| Compound | Space group | Theory | Atomic volume [A^3/atom] |
|---|---|---|---|
| LuAuO2 | #166 | r²SCANh | 15.6 |